Simulation summary

At the HSE06 hybrid DFT level, Ti$_{4}$CN$_{3}$ (No. 13) (remark: doubtful: it includes the strain energy of another functional's geometry) shows a formation energy per atom of -1.67 eV atom⁻¹. According to DFT-LDA, Heusler VNi$_{2}$Ga (remark: doubtful: it includes the strain energy of another functional's geometry) has a formation energy per atom of -0.31 eV atom⁻¹.